Simulation summary

* orthorhombic Cs5Cd2Tl11 (Amm2, no. 38), r2SCAN structure, axes a < c < b: DFT-r2SCAN ballistic conductance per area (across the (111) plane) 0.196 ×10¹⁵ S/m²
* orthorhombic Sc3Ni4Ge4 (Immm, no. 71), r2SCAN structure, axes a < b < c: r2SCAN + SOC ballistic conductance per area (across the (111) plane) 0.355 ×10¹⁵ S/m²
* cubic AgTe3 (Im-3m, no. 229), r2SCAN structure: DFT-HSE06 (remark: without dispersion, so weakly bound layers or chains may lie too far apart; the lattice has imaginary phonons at 295 K in one or more functionals) ballistic conductance per area (across the (001) plane) 0.478 ×10¹⁵ S/m², ballistic conductance per area (across the (110) plane) 0.575 ×10¹⁵ S/m², ballistic conductance per area (across the (111) plane) 0.631 ×10¹⁵ S/m²
* LuCd2 (P6/mmm): LAK (remark: not checked against measurements; the lattice has imaginary phonons at 295 K in one or more functionals) ballistic conductance per area (across the (0001) plane) 0.820 ×10¹⁵ S/m², ballistic conductance per area (across the (10-10) plane) 0.588 ×10¹⁵ S/m², ballistic conductance per area (across the (11-20) plane) 0.606 ×10¹⁵ S/m², ballistic conductance per area (across the (10-11) plane) 0.790 ×10¹⁵ S/m², ballistic conductance per area (mean over all planes) 0.706 ×10¹⁵ S/m²
* cubic Li2AgAl (F-43m, no. 216): DFT-HSE06 (remark: not checked against measurements) ballistic conductance per area (across the (001) plane) 0.852 ×10¹⁵ S/m², ballistic conductance per area (across the (110) plane) 0.830 ×10¹⁵ S/m², ballistic conductance per area (across the (111) plane) 0.859 ×10¹⁵ S/m², ballistic conductance per area (mean over all planes) 0.847 ×10¹⁵ S/m²
* orthorhombic Mo2CoB2 (Immm, no. 71), r2SCAN structure, axes a < b < c: DFT-r2SCAN ballistic conductance per area (across the (111) plane) 0.731 ×10¹⁵ S/m²
* ZrSi2-type LuGe2: r2SCAN + SOC (remark: not checked against measurements) ballistic conductance per area (across the (111) plane) 0.631 ×10¹⁵ S/m², ballistic conductance per area (mean over all planes) 0.575 ×10¹⁵ S/m²
* trigonal SrAl2H2 (P-3m1, no. 164), r2SCAN structure: DFT-HSE06 (remark: its Fermi surface is small, so slight doping could change this greatly) ballistic conductance per area (across the (0001) plane) 0.0285 ×10¹⁵ S/m², ballistic conductance per area (across the (10-10) plane) 0.0346 ×10¹⁵ S/m², ballistic conductance per area (across the (11-20) plane) 0.0346 ×10¹⁵ S/m², ballistic conductance per area (across the (10-11) plane) 0.0325 ×10¹⁵ S/m²
* orthorhombic TaPt2 (Cmcm, no. 63), r2SCAN structure, axes c < b < a: r2SCAN + SOC ballistic conductance per area (across the (111) plane) 0.452 ×10¹⁵ S/m²
* tetragonal Pt5TlP (P4/mmm, no. 123), r2SCAN structure: DFT-HSE06 ballistic conductance per area (across the (001) plane) 0.277 ×10¹⁵ S/m², ballistic conductance per area (across the (100) plane) 0.205 ×10¹⁵ S/m², ballistic conductance per area (across the (110) plane) 0.222 ×10¹⁵ S/m², ballistic conductance per area (across the (101) plane) 0.243 ×10¹⁵ S/m², ballistic conductance per area (across the (111) plane) 0.240 ×10¹⁵ S/m²
* Cs2Cu5Se4 (Cmcm), r2SCAN structure, axes a < c < b: DFT-HSE06 ballistic conductance per area (across the (001) plane) 0.0304 ×10¹⁵ S/m², ballistic conductance per area (across the (100) plane) 0.245 ×10¹⁵ S/m², ballistic conductance per area (across the (010) plane) 0.0124 ×10¹⁵ S/m², ballistic conductance per area (across the (110) plane) 0.241 ×10¹⁵ S/m², ballistic conductance per area (across the (101) plane) 0.236 ×10¹⁵ S/m², ballistic conductance per area (across the (011) plane) 0.0267 ×10¹⁵ S/m²
* orthorhombic Ga (Cmcm, no. 63), r2SCAN structure, axes a < c < b: r2SCAN + SOC (remark: the lattice has imaginary phonons at 295 K in one or more functionals) ballistic conductance per area (across the (111) plane) 1.08 ×10¹⁵ S/m²
* orthorhombic LaOs2B2 (Fddd, no. 70), r2SCAN structure, axes a < b < c: DFT-PBEsol ballistic conductance per area (across the (111) plane) 0.291 ×10¹⁵ S/m²
* Zr3Cu4Si6 (I4/mmm), r2SCAN structure: r2SCAN + SOC ballistic conductance per area (across the (001) plane) 0.169 ×10¹⁵ S/m², ballistic conductance per area (across the (100) plane) 0.364 ×10¹⁵ S/m², ballistic conductance per area (across the (110) plane) 0.338 ×10¹⁵ S/m², ballistic conductance per area (across the (101) plane) 0.363 ×10¹⁵ S/m², ballistic conductance per area (across the (111) plane) 0.338 ×10¹⁵ S/m²
* orthorhombic YNi4Si (Cmmm, no. 65), with the a axis shorter than b: TASK (remark: not checked against measurements) ballistic conductance per area (across the (111) plane) 0.660 ×10¹⁵ S/m², ballistic conductance per area (mean over all planes) 0.668 ×10¹⁵ S/m²
* cubic ZrCu2Cd (Fm-3m, no. 225), r2SCAN structure: LAK ballistic conductance per area (across the (001) plane) 0.440 ×10¹⁵ S/m², ballistic conductance per area (across the (110) plane) 0.464 ×10¹⁵ S/m², ballistic conductance per area (across the (111) plane) 0.483 ×10¹⁵ S/m²
* B32 LiZn, r2SCAN structure: DFT-HSE06 ballistic conductance per area (across the (001) plane) 0.899 ×10¹⁵ S/m², ballistic conductance per area (across the (110) plane) 0.874 ×10¹⁵ S/m², ballistic conductance per area (across the (111) plane) 0.903 ×10¹⁵ S/m²
* cubic LiNi2Sn (Fm-3m, no. 225), r2SCAN structure: DFT-PBEsol (remark: the lattice has imaginary phonons at 295 K in one or more functionals) ballistic conductance per area (across the (001) plane) 1.02 ×10¹⁵ S/m², ballistic conductance per area (across the (110) plane) 1.03 ×10¹⁵ S/m², ballistic conductance per area (across the (111) plane) 1.05 ×10¹⁵ S/m²
* orthorhombic Lu2Ni3Si5 (Ibam, no. 72), r2SCAN structure, axes c < a < b: DFT-HSE06 ballistic conductance per area (across the (001) plane) 0.374 ×10¹⁵ S/m², ballistic conductance per area (across the (100) plane) 0.260 ×10¹⁵ S/m², ballistic conductance per area (across the (010) plane) 0.326 ×10¹⁵ S/m², ballistic conductance per area (across the (110) plane) 0.294 ×10¹⁵ S/m², ballistic conductance per area (across the (101) plane) 0.344 ×10¹⁵ S/m², ballistic conductance per area (across the (011) plane) 0.370 ×10¹⁵ S/m²
* orthorhombic YCoGe2 (Cmcm, no. 63), r2SCAN structure, axes c < a < b: DFT-PBEsol ballistic conductance per area (across the (111) plane) 0.658 ×10¹⁵ S/m²
* body-centered cubic Rb, r2SCAN structure: LAK ballistic conductance per area (across the (001) plane) 0.285 ×10¹⁵ S/m², ballistic conductance per area (across the (110) plane) 0.283 ×10¹⁵ S/m², ballistic conductance per area (across the (111) plane) 0.284 ×10¹⁵ S/m²
* hexagonal BaCuAs (P63/mmc, no. 194), r2SCAN structure: LAK (remark: without dispersion, so weakly bound layers or chains may lie too far apart; its Fermi surface is small, so slight doping could change this greatly; it has a gap, or nearly one, in some functional, so may be no metal) ballistic conductance per area (across the (0001) plane) 0.0130 ×10¹⁵ S/m², ballistic conductance per area (across the (10-10) plane) 0.0204 ×10¹⁵ S/m², ballistic conductance per area (across the (11-20) plane) 0.0204 ×10¹⁵ S/m², ballistic conductance per area (across the (10-11) plane) 0.0196 ×10¹⁵ S/m²
* orthorhombic BaPdAs2 (Cmcm, no. 63), r2SCAN structure, axes c < a < b: DFT-PBEsol ballistic conductance per area (across the (111) plane) 0.381 ×10¹⁵ S/m²
* orthorhombic Pd3Pb2As (Cmc21, no. 36), r2SCAN structure, axes c < b < a: LAK ballistic conductance per area (across the (111) plane) 0.320 ×10¹⁵ S/m²